First-principles data

Compound, Space group, System, Method, Remark, Result
Al3YN4, Cm, "La substituting for Y (La_Y), atomically ordered alloy", DD-RSH-CAM, -, zero-phonon energy for electron capture at a centre of charge +1 3.27 eV; structural relaxation energy after a defect of charge +1 captures an electron 0.78 eV; average phonon energy ⟨ħω⟩ for electron trapping at a defect of charge +1 68 meV; lower limit of the Huang-Rhys parameter for electron capture at q = +1 11.5; classical CC-diagram barrier to nonradiative electron trapping by a defect of charge +1 1.98 eV; photoluminescence peak energy for radiative recombination of a conduction-band electron with the defect in charge state +1 2.49 eV
amorphous Ga-Zn oxide (Ga:Zn = 1:1), -, "O atom (bonded to 1 Ga and 3 Zn; 2.97 Å from the defect) at an O vacancy holding one H (charge +1; as H on metal; the missing O was bonded to 1 Ga and 3 Zn; nearest metals Zn at 1.7 Å, Zn at 1.8 Å, Zn at 2.6 Å, Ga at 3.2 Å and Ga at 3.2 Å)", DFT (r2SCAN), "not checked against measurements; a learned potential made the glass; includes a lasting rearrangement of the glass; without the cell's charged background, about 0.2 eV higher per unit of positive charge; with the core hole its sign may differ", "initial-state O 1s core-level binding energy shift relative to the O average in the defect-free film 0.65 eV; O 1s binding energy shift in the initial-state approximation, relative to the same atom without the defect 0.19 eV"
Cu, Fm-3m, "free-standing 0.62 nm thick (111) film, 3 atomic layers, with 9 N atoms/nm² adsorbed in an ordered layer on the top face, 300 K, current along [1-21]", RPBE on rescaled r2SCAN geometries, not checked against measurements, G_ball/W 6.24 G₀/nm; Sharvin conductance per unit area 0.760 ×10¹⁵ S/m²; ballistic conductance per area normalized to the bulk value 0.708; σ/σ_bulk in the constant relaxation time approximation with τ = τ_bulk 0.350; ballistic conductance relative to the clean film along the same crystal direction 0.680
reaction Rh(acac)(cod)* → Rh(CH3C(O)CHC(CH2)O)(cod)* + H* on Rh(111) precovered with 0.6 acac per nm², -, "1.57 nm² cell, acac: acetylacetonate, cod: 1,5-cyclooctadiene", harmonic transition-state theory on RPBE//rev-vdW-DF2, "any barrier to entering the layer is left out; may be too fast, as any rise to the separated fragments isn't counted", "log10 of the reactive sticking probability at 300 °C, assuming no blocking by the layer -16.8"